## orthorhombic MgZnSe2 (space group No. 31)
HSE06 hybrid DFT results
calculated lowest direct bandgap: 2.89 eV
calculated energy gap including spin-orbit interaction: 2.76 eV
D_calc: 4.16 g/cm^3
decomposition energy ΔE_d (compound minus competing phases): 12 meV atom⁻¹

## rhombohedral Sc5Ti3N8 (space group No. 166)
phonons alone in PBEsol, at 300 K results
electron λ_mfp(300 K): 9.4 nm

## hexagonal IrAl3 (space group No. 194)
DFT (PBEsol) results
magnetic moment per atom: 0.00 μB per atom

## rhombohedral SrGa2O(BO3)2 (space group No. 167)
r2SCAN meta-GGA results
D_calc: 3.41 g/cm^3
decomposition energy ΔE_d (compound minus competing phases): 45 meV atom⁻¹
energy of cohesion: 5.84 eV/atom

## tetragonal BiCu3Se4 (space group No. 121)
HSE06 hybrid DFT results
ΔE_f: -0.23 eV/atom

## BaYSi4N7 (space group P63mc)
HSE06 hybrid DFT results
magnetic moment per atom: 0.00 μB per atom

## Ho2Ir2Si (space group C2/c), (110) surface
r2SCAN meta-GGA results
electron work function: 2.81 eV

## Cs2PdAs2 (space group Cmcm)
HSE06 hybrid DFT results
calculated lowest direct bandgap: 1.78 eV